{"compound": "gaseous Cr(PF3)5", "method": "ωB97M-V//PBE0-D3(BJ)", "ground-state spin multiplicity": 1}
{"compound": "Cu₂O(100) with 5.6×10¹⁴ cm⁻² bridging OH (copper native oxide model)", "system": "reaction SiMe3(NMe2) → SiMe3* + NMe2* (with further changes of bonds; SiMe3(NMe2) = (dimethylamino)trimethylsilane), 1.43 nm² periodic slab model", "method": "rev-vdW-DF2//r2SCAN+rVV10", "remark": "r2SCAN+rVV10 missed its lab check on barriers", "activation barrier (from the adsorbed state) [eV]": 1.56, "transition-state energy (relative to the separated reactants) [eV]": 0.73}
{"compound": "gas-phase reaction Zr(NMe2)3(OtBu) → Zr(NMe2)3(OH) + Me2C=CH2", "method": "transition-state theory on r2SCAN-D4//PBE0-D3(BJ)", "remark": "not checked against measurements", "log10 of the high-pressure rate constant in s⁻¹ (200 °C)": -12.4, "log10 of the high-pressure rate constant in s⁻¹ (300 °C)": -7.8, "log10 of the high-pressure rate constant in s⁻¹ (400 °C)": -4.6}
{"compound": "amorphous gallium zinc oxide with an atomic Ga:Zn ratio of 1:1", "system": "O atom (bonded to 2 Ga and 1 Zn; 3.89 Å from the defect) at interstitial H (charge -1; as H on metal; nearest metals Ga at 1.6 Å, Zn at 2.4 Å, Ga at 3.0 Å, Ga at 3.2 Å and Zn at 3.3 Å)", "method": "r²SCAN", "remark": "such values missed their lab check; a learned potential made the glass; usually not the lowest form at this charge", "quadrupole coupling C_Q of ¹⁷O [MHz]": 4.07, "field-gradient asymmetry η": 0.54}
{"compound": "α-quartz SiO₂", "space_group": "#154", "system": "Mg substitutional on Si complexed with a P substitutional on Si, charge 0, spin 1/2, about C1 symmetry, nucleus: P with 4 O at 1.48 to 1.55 Å, part of the defect, 4.16 Å from the atom with the most spin", "method": "DD-PBE0 on HSE06 geometries", "remark": "HSE06, which gave the structure, may spread the hole too far; the isotropic part lacks core polarization", "isotropic ³¹P hyperfine coupling a [MHz]": -0.06, "axial ³¹P hyperfine coupling b (A∥ = a + 2b) [MHz]": 0.42}
{"compound": "gas-phase dissociation Ru(C2Me2)(CO)4⁻ (in loosely held pieces) → Ru(CO)4⁻ + MeC≡CMe", "system": "C2Me2: 2-butyne", "method": "ωB97M-V//ωB97X-D3(BJ)", "remark": "not checked against measurements", "dissociation energy at 0 K [eV]": 0.10}
{"compound": "bare β-Si3N4(0001)", "system": "C atom (bonded to 2 O and C, and to N of the surface) of intact adsorbed acetic acid, coverage 0.67 per nm²", "method": "HSE06 ΔSCF on r2SCAN+rVV10 geometries", "remark": "not checked against measurements; the surface is metastable, as it has a lower form; at best metastable, as a reacted form is lower", "core-level C 1s binding-energy shift (relative to C bonded to 2 O and C in gaseous AcOH) [eV]": -0.74}
{"compound": "amorphous ZrO2 on amorphous Al2O3", "system": "O atom (bonded to 3 Zr at 2.08 to 2.31 Å; 5.2 Å from the defect's centre; 4.5 Å into the amorphous ZrO2 from the interface) at an O vacancy (charge +1; spin moment 1 μB; 1.7 Å into the amorphous ZrO2 from the interface) in a stack", "method": "PBEsol ΔSCF on HSE06 geometries", "remark": "atoms' shifts narrowly missed their lab check; one small model of the interface; the mean of any spin-split line; includes a wider rearrangement of the stack; the carrier is trapped on other atoms nearby", "core-level O 1s binding-energy shift (relative to the mean line inside the amorphous ZrO2 without the defect) [eV]": 0.21}